According to DFT-LDA, γ-TiAl (space group P4/mmm) has an electronic density of states near the Fermi level (within about 0.2 eV) of 0.870 states/eV per atom, an average Fermi velocity of 3.833 10⁵ m/s, a G_H of 71.47 GPa, a modulus of elasticity (Hill average) of 180.8 GPa, a single-crystal elastic constant C11 of 210.5 GPa and a single-crystal elastic constant C12 of 76.81 GPa. As measured, TiAl (γ, P4/mmm) has a shear modulus of 70.1 GPa and a Young's modulus of 175 GPa.

At the DFT-LDA level, L21 MnFe₂Al (remark: not the ground state; doubtful) shows an electronic density of states near the Fermi level (within about 0.2 eV) of 0.626 states/eV per atom and a spin polarization near E_F of 85.61 %.

According to PBEsol+D3, tetragonal CuGaS₂ (space group P4/mmm) (under uniaxial strain of -2.4% in the [001] direction, other dimensions fixed) has an electronic density of states near the Fermi level (within about 0.2 eV) of 0.360 states/eV per atom and an average Fermi velocity of 7.128 10⁵ m/s.

According to DFT (r2SCAN), NbAlN2 (space group P-3m1) has an electronic density of states near the Fermi level (within about 0.2 eV) of 0.243 states/eV per atom.